Calculated properties

r²SCAN+rVV10 gives the reaction O-H* + Si2Cl6 → O-SiCl3* + SiHCl3 (first ligand exchange; SiCl3 = trichlorosilyl) on SiO$_{2}$ (amorphous, OH coverage 4.1 nm⁻²) (simulation cell of area 1.45 nm²) (remark: one patch of a glass that a learned potential made) a product bond length r(Si–O) for the newly formed bond of 1.61 Å. r²SCAN+rVV10 gives the reaction O-H* + SiH(NMe2)3 → O-SiH(NMe2)2* + HNMe2 (first ligand exchange) on OH-terminated anatase TiO$_{2}$(001) with 4.7 terminal OH groups per nm² (surface supercell of 1.28 nm²) a product-state bond length of the newly formed Si–O bond of 1.68 Å. r²SCAN+rVV10 gives the reaction O-H* + Si2Cl6 → O-Si(SiCl3)Cl2* + HCl (first ligand exchange; SiCl3 = trichlorosilyl) on ($\bar{1}$11) surface of monoclinic ZrO$_{2}$, hydroxylated with 2.3 terminal and 2.3 bridging OH plus 2.3 H$_{2}$O per nm² (simulation cell of area 1.33 nm²) (remark: other bonds change too) a product bond length r(Si–O) for the newly formed bond of 1.58 Å. r²SCAN+rVV10 predicts that the etch step (*Si)(*SiH)2Si(NH2) + H2O(g) → (*Si)(*SiH)Si(NH2)(OH) + *SiH2 (H2O breaking the Si-Si chain bond) on Si(110):H (1 H per top Si) (in-plane cell area of 1.25 nm²) has a r(Si–O) (newly formed bond, product) of 1.68 Å and a r(Si–H) (newly formed bond, product) of 1.50 Å.